We ran r2SCAN on barium disilicide (BaSi$_{2}$) [P$\bar{3}$m1] (in the CaSi$_{2}$ lattice) and found that its basal-plane ρ$_{e}$-ph at 300 K is 18.89 micro-ohm cm, its phonon resistivity ρ$_{ph}$ parallel to c at T = 300 K is 43.66 micro-ohm cm, its electron-phonon coupling strength λ is 0.483 and its electron mean free path at 300 K is 8.180 nm.
We ran PBEsol on Mg$_{4}$TeSe$_{3}$ [Cm] and found that its mean atomic volume is 27.8 Å3/atom.
We ran PBEsol on K$_{2}$MgC$_{2}$O$_{6}$ [R$\bar{3}$m] (remark: without LO-TO splitting) and found that its highest optical phonon frequency at Γ is 1433 1/cm.
We ran PBEsol on TiSi$_{2}$C$_{3}$ [I$\bar{4}$m2] and found that its elastic tensor component C$_{13}$ is 140.4 GPa, its elastic tensor component C$_{33}$ is 325.9 GPa, its elastic tensor component C$_{44}$ is 65.93 GPa, its VRH Poisson's ratio is 0.321, its longitudinal sound speed in the polycrystalline material is 9.456 km s⁻¹ and its polycrystalline transverse sound velocity is 4.851 km s⁻¹.